When absorbed moisture (a single H2O, molecular or as two -OH groups) in amorphous indium-gallium-zinc oxide with a metal atom ratio of 2:1:2 (at a site beside a void where it rests at charge 0 as two hydroxyls, with O bonded to In at 2.10 Å, In at 2.12 Å, and O bonded to Zn at 2.06 Å, Zn at 2.16 Å, In at 2.32 Å) is calculated with r²SCAN (remark: a learned potential made the glass; not checked against measurements, and a related check on crystals missed; one site in one model; includes a lasting rearrangement of the glass), the energy as two hydroxyls less that as the whole molecule is -0.62 eV.
We ran HISS on a single H2O inserted as an intact molecule or an OH pair into a low-density (5.24 g/cm³) a-InGaZnO4 model (at a site beside a void where it rests at charge 0 as two hydroxyls, with O bonded to In at 2.06 Å, In at 2.09 Å, and O bonded to Zn at 2.02 Å, In at 2.33 Å, In at 2.38 Å) (remark: a learned potential made the glass; not checked against measurements, and a related check on crystals missed; one site in one model) and found that its energy as two hydroxyls less that as the whole molecule is -0.58 eV.
We ran r²SCAN on absorbed moisture (a single H2O, molecular or as two -OH groups) in amorphous indium-gallium-zinc oxide with a metal atom ratio of 1:3:2 (at a site beside a void where it rests at charge 0 as two hydroxyls, with O bonded to Ga at 1.81 Å, Zn at 1.97 Å, and O bonded to Ga at 1.91 Å, Ga at 2.05 Å, Zn at 2.24 Å) (remark: a learned potential made the glass; not checked against measurements, and a related check on crystals missed; one site in one model) and found that its energy as two hydroxyls less that as the whole molecule is -0.25 eV.
We ran DD-PBE0 on absorbed moisture (a single H2O, molecular or as two -OH groups) in amorphous indium-gallium-zinc oxide with a metal atom ratio of 3:2:1 (at a site beside a void where it rests at charge 0 as two hydroxyls, with O bonded to In at 2.11 Å, In at 2.14 Å, and O bonded to Zn at 1.99 Å, In at 2.06 Å) (remark: a learned potential made the glass; not checked against measurements, and a related check on crystals missed; one site in one model) and found that its energy as two hydroxyls less that as the whole molecule is -0.36 eV.
We ran HSE06 (relaxed in HSE06) on absorbed moisture (a single H2O, molecular or as two -OH groups) in amorphous indium-gallium-zinc oxide with a metal atom ratio of 5:1:6 (at a site beside a void where it rests at charge 0 as two hydroxyls, with O bonded to Zn at 1.99 Å, In at 2.30 Å, In at 2.47 Å, and O bonded to Zn at 2.01 Å, Zn at 2.03 Å, In at 2.16 Å) (remark: a learned potential made the glass; not checked against measurements, and a related check on crystals missed; one site in one model) and found that its energy as two hydroxyls less that as the whole molecule is -0.55 eV.
We ran HISS on absorbed moisture (a single H2O, molecular or as two -OH groups) in amorphous indium-gallium-zinc oxide with a metal atom ratio of 10:1:1 (at a site beside a void where it rests at charge 0 as two hydroxyls, with O bonded to In at 2.18 Å, In at 2.29 Å, In at 2.45 Å, and O bonded to Zn at 2.07 Å, In at 2.29 Å, In at 2.44 Å) (remark: a learned potential made the glass; not checked against measurements, and a related check on crystals missed; one site in one model; includes a lasting rearrangement of the glass) and found that its energy as two hydroxyls less that as the whole molecule is -0.81 eV.
When one added water molecule (whole or as two hydroxyls) in amorphous In-Ga oxide (In:Ga = 1:1) (at a site beside a void where it rests at charge 0 as two hydroxyls, with O bonded to In at 2.12 Å, In at 2.17 Å, and O bonded to Ga at 1.99 Å, Ga at 2.09 Å, In at 2.27 Å) is calculated with HSE (remark: a learned potential made the glass; not checked against measurements, and a related check on crystals missed; one site in one model; includes a lasting rearrangement of the glass), the energy as two hydroxyls less that as the whole molecule is -0.06 eV.
We ran r²SCAN on one added water molecule (whole or as two hydroxyls) in amorphous In-Zn oxide (In:Zn = 2:1) (at a site beside a void where it rests at charge 0 as two hydroxyls, with O bonded to Zn at 1.94 Å, In at 2.18 Å, Zn at 2.23 Å, and O bonded to Zn at 2.20 Å, In at 2.20 Å, In at 2.21 Å) (remark: a learned potential made the glass; not checked against measurements, and a related check on crystals missed; one site in one model) and found that its energy as two hydroxyls less that as the whole molecule is -0.41 eV.